Computed values

| Crystal | Space group | System | Theory | Calculated E<sub>gap</sub> [eV] | experiment |
|---|---|---|---|---|---|
| Cs<sub>2</sub>TlAs | P2<sub>1</sub>/m, #11 | - | HSE12s | 0.34 | - |
| Rb2PdF3Cl | Amm2 | (110) surface, 3.5 Å film | HISS | 5.40 | - |
| Tl<sub>2</sub>CdGeSe<sub>4</sub> | I-42m, #121 | (001) surface plane, 6.7 Å film | sX-LDA | 0.25 | bulk Tl2CdGeSe4 (tetragonal, I-42m): band gap 1.71 eV |
| β-silver gallate | - | (100) surface plane, 13.6 Å film | LDA | 0.20 | bulk AgGaO2 (β, cristobalite structure, Pna21): band gap 2.18 eV |
| ScPtZn | P-62m, #189 | - | LDA | 0.00 | - |
| MgNb<sub>2</sub>C | Cm, #8 | - | HSE06 | 0.00 | - |
| SrPt<sub>2</sub>SnAs | P2<sub>1</sub>/m, #11 | (010) surface plane, 8.9 Å film | HSE06 | 0.00 | - |
| Ca2ScO3 | Immm | (001) surface, 14.8 Å film | HSE03 | 0.00 | - |